Computed values

Q: What does PBEsol give for In₅Al₂P₇ (R3m)?
A: The theoretical energy gap is 1.05 eV.

Task: estimate the PET-OMat-S (machine-learned potential) result for 4H-SiC (P6₃mc) (+1.5% shear strain between [0001] and [1-100]).
Answer: lowest zone-centre optic mode frequency (negative when imaginary) 191.2 cm⁻¹

Q: What does HSE06+D3(BJ) give for PoSe2 (C2/m)?
A: The average volume per atom is 27.0 Å^3/atom.

Q: What does r2SCAN give for In₅As₄Sb (Imm2)?
A: The average nearest-neighbor distance is 2.662 Å, the cell parameter a is 4.386 Å, the unit-cell parameter b is 21.93 Å, the c is 6.190 Å and the average of the 4 shortest interatomic distances from the In site is 2.686 Å.

Q: What does HSE06 give for MoW₂N₆ (C222) (at 1.5 GPa)?
A: The theoretical energy gap is 1.39 eV.

Task: estimate the rVV10 result for Ga2TeS (P63mc).
Answer: formation energy per atom -0.47 eV atom⁻¹

Q: What does HSE06 give for Ga₂Al₄PNAs₄ (Cm) (+1.5% shear strain between [001] and [010])?
A: The lowest zone-centre optic mode frequency (negative when imaginary) is 82.07 cm⁻¹.

Task: estimate the r²SCAN+SOC result for Ta₂WCo (Fm3̄m) (on the lattice of Ta2WRu).
Answer: theoretical energy gap 0.00 eV

Q: What does HISS give for Sr₂CrWO₆ double perovskite (I4/m) (remark: doubtful)?
A: The theoretical energy gap is 0.47 eV.

Task: estimate the PBEsol result for FeCo2Sb (I4/mmm).
Answer: DOS near E_F (about ±0.2 eV) 1.007 states/eV per atom, Fermi velocity averaged over the Fermi surface 2.643 10⁵ m/s, spin polarization near the Fermi level -48.72 %, Voigt–Reuss–Hill shear modulus 61.24 GPa, VRH-averaged elastic modulus E 165.1 GPa and elastic stiffness coefficient c11 249.4 GPa

Q: What does rSCAN give for TiCu₃ (Fm3̄m) (on the lattice of VCu3)?
A: The DOS near E_F (about ±0.2 eV) is 0.663 states/eV per atom and the Fermi velocity averaged over the Fermi surface is 3.569 10⁵ m/s.

Q: What does LDA give for InBSb₂ (P4̄m2)?
A: The average volume per atom is 24.4 Å^3/atom.

Task: estimate the EAM (force field) result for Pd₂PtAu (P4/mmm).
Answer: average volume per atom 15.3 Å^3/atom

Q: What does SOGGA give for BaCuAg (Amm2)?
A: The DOS near E_F (about ±0.4 eV) is 0.446 states/eV per atom and the alloy formation enthalpy from the P6/mmm parent compounds BaAg₂ and BaCu₂ is 14.72 meV per atom.

Task: estimate the r²SCAN+D3(BJ) result for BiSbSeTe₂ (P2/m) (+1.5% uniaxial strain along [010], other dimensions held).
Answer: average nearest-neighbor distance 3.005 Å, d_min(Bi–first shell) 3.049 Å and longest Bi–X distance (X = first-shell neighbor) 3.072 Å

Task: estimate the r²SCAN+D4 result for CaAs₂N₄ (Cc).
Answer: mean high-frequency relative permittivity 4.710 and direction-averaged n(0) 2.170

Task: estimate the PBEsol result for TlSe-type InGaTe₂ (I4/mcm) (+2% biaxial strain in the (110) plane, other dimensions held).
Answer: total energy per atom referenced to zero strain 5.273 meV per atom and mean biaxial stress (tension positive) 1.400 GPa

Task: estimate the HSE06 result for CsInI₂ (C2/c).
Answer: theoretical min. direct gap 3.004 eV

Task: estimate the PBEsol result for La₂NiAs₂ (I4/mmm).
Answer: lowest zone-centre optic mode frequency (negative when imaginary) 43.31 cm⁻¹

Task: estimate the r2SCAN result for Ti2Cu3Ga (R-3m) (on the lattice of Sc2Cu3Ga).
Answer: DOS near E_F (about ±0.2 eV) 0.542 states/eV per atom and spin polarization near the Fermi level -7.84 %

Task: estimate the vdW-DF3-opt1 result for In₅NP₂As₂ (R3m) (-2.4% biaxial strain in the (0001) plane).
Answer: average volume per atom 23.8 Å^3/atom

Task: estimate the r2SCAN result for Li₂CdSiTe₄ (I4̄2m).
Answer: lowest zone-centre optic mode frequency (negative when imaginary) 43.11 cm⁻¹

Task: estimate the r2SCAN result for Y₂AlGaW₂O₁₂ (P3̄).
Answer: average volume per atom 11.2 Å^3/atom

Q: What does r²SCAN+SOC give for LaRh2Si2N (I4/mmm) (+1.5% biaxial strain in the (100) plane)?
A: The average volume per atom is 16.1 Å^3/atom.